Simulation summary

formula  space group  system  method  remark  result
clean (110) surface of RuAl  -  surface Al atom (bonded to 6 Ru and 3 Al, and to N of the adsorbate; level with the adsorbate-free surface's top heavy atom) beside adsorbed atomic N, adsorbate coverage of 1.00 per nm²  r²SCAN ΔSCF on r²SCAN+rVV10 geometries  its lab check passed, but had no case like this; its calibration, in a metal, may not carry over  core-level Al 2p3/2 binding energy (from the Fermi level, calibrated to one measured line) 72.21 eV
bare, unpassivated NiSi(010) (space group No. 62, Pnma setting, b shortest)  -  surface Si atom (bonded to 3 Ni, and to O and Ru of the adsorbate; 0.2 Å above the adsorbate-free surface's top heavy atom) beside reacted RuO4 (split into O3Ru (on Ni and Si) and O (on Si)), adsorbate coverage of 0.89 per nm²  RPBE ΔSCF on r²SCAN+rVV10 geometries  its lab check passed, but had no case like this; the thin slab distorts; the surface is metastable, as it has a lower form; other products may be lower  core-level Si 2p3/2 binding energy (from the Fermi level, calibrated to one measured line) 100.14 eV; core-level Si 2p3/2 binding-energy shift (relative to the substrate's own line) 0.46 eV
one F atom replacing one Al atom 1.1 Å under the Al-terminated (110) face of Al3Ti  -  optimized geometry has F off its nominal site  r²SCAN+rVV10 on rescaled rev-vdW-DF2 geometries  the same calculation in rev-vdW-DF2 missed its lab check on pure metals  substitution energy (F taken from gaseous HF minus ½ H2, Al returned to solid Al) 0.69 eV; segregation energy (from the like site 4.0 Å deep, negative if this site is favored) -0.99 eV
MoO2I2 + SiH4 → MoO(SiH3)(OH)I2 (addition, gas phase)  -  -  CCSD(T)//ωB97X-D3(BJ)  not checked against measurements  reaction enthalpy at 298 K 39.7 kJ/mol
product complex for the gas-phase ligand-exchange reaction PtCl2(CO)2 + AlI3 → PtClI(CO)2 + AlClI2  -  singlet state  r²SCAN-D4//ωB97X-D3(BJ)  not checked against measurements  enthalpy at 298 K relative to the separated reactants -121.2 kJ/mol
AlMo3  #223  H trapped at a vacancy of Al  RPBE on rescaled r²SCAN geometries  not checked against measurements  log10 of the vacancies per host atom needed to trap half of the H (100 °C) -13.1; log10 of the vacancies per host atom needed to trap half of the H (400 °C) -7.5; log10 of the vacancies per host atom needed to trap half of the H (800 °C) -4.9
single Ti atom on freestanding 1H-MoSe2 monolayer with an Se divacancy formed by removing the top and bottom Se atoms of one column  -  where the adatom comes to rest  r²SCAN+rVV10  this method missed its lab check  distance from the sheet's mid-plane 1.79 Å
La2Si2O7 (amorphous)  -  reaction La-O + H2O → La-OH + H-O of one molecule with one La-O bond, search over bonds of this kind, lowest result  r²SCAN+rVV10  this method missed its lab check on reaction energies; a learned potential made the glass; the search is unsure in glasses with a metal; the attacked bond doesn't fully break  reaction energy (from the free gas and the empty glass, negative if favourable) -1.95 eV
diamond cubic Si  Fd-3m  interstitial Tc, charge 0, spin 1/2, about D2d symmetry, nucleus: Si with 4 Si at 2.36 Å, 5.93 Å from the atom with the most spin, mean of 8 alike  DFT-HSE06  sensitive to the k-mesh; the isotropic part lacks core polarization  principal ²⁹Si hyperfine value (smallest in size) -7.02 MHz; principal ²⁹Si hyperfine value (middle in size) -7.23 MHz; principal ²⁹Si hyperfine value (largest in size) -8.72 MHz
Al4/Cu(111)  -  lowest in energy among the flat-lying isomers  r²SCAN+rVV10  -  shortest Al-Al distance within the cluster 2.67 Å; shortest distance to a surface Cu atom 2.39 Å; net Bader charge on the cluster 2.52 e; net Hirshfeld spin moment on the cluster 0.0 μB; adhesion energy against the free cluster frozen in this shape (positive if bound) 8.29 eV
Lu-substituted InGaZnO4 (R3m, 11.1% of the In sublattice, 1.4×10²¹ cm⁻³)  -  crystal with Ga and Zn in separate layers, periodic array of neutral dopants, at the undoped r2SCAN lattice, site symmetry m  DFT-r2SCAN  not checked against measurements; the cell's shape limits the site symmetry  mean nearest-neighbor distance of Lu 2.214 Å; shortest nearest-neighbor distance of Lu 2.201 Å; longest nearest-neighbor distance of Lu 2.228 Å; displacement of Lu from the lattice site 0.11 Å; mean nearest-neighbor distance of the replaced atom in the undoped host 2.188 Å
near-interface trivalent silicon (two Si back bonds, one O back bond), HfO2/SiO2 bilayer on Si(001)  -  0.5 Å into the Si from interface 4, the lower (001) face of Si against SiO2, total charge -1, reaction: Si-H + H in a bond of the channel → bare Si + H2  r²SCAN + harmonic transition-state theory  one path at one site in one model; the bonds that change differ from those named; only H's modes are counted; no tunnelling; the same calculation in HSE06 missed its lab check  kinetic isotope effect on the forward rate, hydrogen over deuterium (at 125 °C) 3.3; kinetic isotope effect on the forward rate, hydrogen over deuterium (at 400 °C) 2.1